tetragonal AgNSc3 (P4/mbm)
functional: r²SCAN
mean ε2 over 800–2500 nm (interband only, no Drude term): 21

triclinic C14H13AgN2O10 (P-1)
functional: r2SCAN+rVV10
minimum oxygen–hydrogen bond distance d_min: 0.97 Å
minimum carbon–hydrogen bond distance d_min: 1.08 Å
minimum carbon–oxygen bond distance d_min: 1.22 Å
minimum carbon–nitrogen bond distance d_min: 1.34 Å
minimum silver–nitrogen bond distance d_min: 2.30 Å

orthorhombic Ge2U (Cmmm)
functional: r²SCAN
bulk modulus K: 81 GPa

La2Au2Zn15 (R-3m)
functional: r²SCAN
calculated band gap: 0.00 eV